First-principles data

With PET-MAD, on structures that it relaxed and DFT didn't, we obtain for the (1 0 0) facet of Mo$_{6}$Fe$_{3}$NiN$_{2}$ (P2$_{1}$) (remark: on (100), N next to Fe and Mo, H to Fe) a dissociation barrier of adsorbed NH$_{3}$ (MLIP, on MLIP-relaxed structures) of 0.35 eV and a NH$_{3}$ dissociation TS energy from a machine-learning potential on structures it optimized of -0.882 eV.